First-principles data

compound, system, theory, remark, deformation energy of the surface [eV], deformation energy of the adsorbate [eV], interaction energy of the deformed adsorbate and surface [eV], nonlocal dispersion term of the adsorption energy [eV]
"3-hexyne adsorbed on dried amorphous SiO2, with strained, exposed Si and 1.4 free OH per nm²", "coverage 0.69 per nm², intact", r2SCAN+rVV10, "one small patch, and a learned potential made the glass; the surface is metastable, as it has a lower form; at best metastable, as a reacted form is lower in r2SCAN+rVV10", 0.70, 0.05, -1.62, -0.40
SiMe3Cl adsorbed on bare monoclinic HfO2(-111), "coverage 0.76 per nm², intact", r2SCAN+rVV10, "at best metastable, as a reacted form is lower in r2SCAN+rVV10", 0.15, 0.06, -1.08, -0.42